Within LDA, hexagonal Ru2B3 [No. 194] is found to have a D(E) averaged from about 0.4 eV below to about 0.4 eV above E_F of 0.203 states/eV per atom.

Within r²SCAN, MgLaCu2Ga2 [C2/m] is found to have a D(E) averaged from about 0.4 eV below to about 0.4 eV above E_F of 0.532 states/eV per atom.